[HSE06] Na₂ReBr₆ [#14], carriers: electrons (remark: without spin-orbit coupling): minimum eigenvalue of the electron effective mass tensor at the HSE06 level = 2.04 m₀, assured electron DOS mass mde calculated with the HSE06 hybrid functional = 3.48 m₀, HSE06 Fermi surface complexity factor for electrons = 1.5, assured Nv*K* for electrons (HSE06) = 0.7, smallest HSE06 direct gap between the first and second conduction bands near the band edge = 0.05 eV, HSE06 minimum same-k energy spacing from the lowest conduction band to the next near the conduction band minimum (up to 5 eV) = 0.05 eV